Computed values

When CsYCdCl6 [P312] is calculated with DFT-PBEsol, the VRH shear modulus G is 5.31 GPa, the aggregate Young's modulus Y (VRH) is 14.21 GPa, the elastic tensor component C11 is 28.04 GPa, the elastic tensor component C12 is 14.91 GPa and the elastic tensor component C13 is 10.62 GPa.
When RbFeSe2 [C2/c] (-0.8% biaxial strain in the (010) plane) is calculated with DFT (LDA), the magnetization M is 0.00 Bohr magnetons per atom.
We ran DFT-HSE06 on Cd2Zn3S3Te2 [Cm] and found that its unit cell dimension a is 13.77 Å, its unit cell dimension b is 4.155 Å, its cell parameter along the c axis is 10.20 Å, its mass density is 5.058 g/cm^3, its average nearest-neighbour interatomic distance is 2.458 Å and its ∠(a, c) of the conventional cell is 119.6 deg.
We ran r2SCAN-L on Ti2NiSi2 [P4/mbm] and found that its density of states N(E) averaged over approximately EF ± 0.2 eV is 0.559 states/eV per atom.
We ran r2SCAN+D3(BJ) on SrMgCu2 [R3m] and found that its calculated VBM–CBM gap is 0.00 eV.
We ran DFT-HSE06 on ScGa3Se4Te2 [C2] (remark: doubtful: it includes the strain energy of another functional's geometry) and found that its E_f is -0.62 eV/atom.
We ran rSCAN on MgRhPdZn [F-43m] and found that its V/N is 14.2 Å³/atom.
When Fe2Mn5CoAl4 [I4mm] is calculated with PBEsol+DMFT, the largest long-lived d-shell local moment in the paramagnetic state is 2.756 Bohr magnetons and the highest instantaneous on-site magnetic moment of the d electrons is 3.146 Bohr magnetons.
When In2Al3As3P2 [Imm2] (P = 6 GPa) is calculated with DFT-r2SCAN, the V/N is 22.3 Å³/atom.
When V2Nb2MoWP6 [R3] is calculated with DFT-r2SCAN, the density of states N(E) averaged over approximately EF ± 0.4 eV is 0.450 states/eV per atom, the maximum phonon frequency at Γ (simulation cell) is 440.3 cm^-1 and the E_mix (ref. VNbMoP3 and VNbWP3, both R3) is -0.388 meV per atom.
When As3BN4 [P-43m] is calculated with DFT-r2SCAN, the calculated VBM–CBM gap is 0.00 eV.
We ran DFT-r2SCAN on CaRuCoAs2 [I-4m2] and found that its V/N is 17.7 Å³/atom.
We ran DFT (LDA) on Mg2Cu6C [Fm-3m] and found that its E_f is 0.16 eV/atom.
When Pb2Sb2O4BrCl [Amm2] (+0.8% strain applied along the [001] axis) is calculated with DFT-r2SCAN, the static k value is 27.7.
We ran r2SCAN+SOC on LaMgAg2In2 [P-3m1] and found that its E_f is -0.37 eV/atom.
We ran rev-vdW-DF2 on ZrSnS4 [P-3m1] (periodic 1/1 multilayer) and found that its V/N is 22.7 Å³/atom.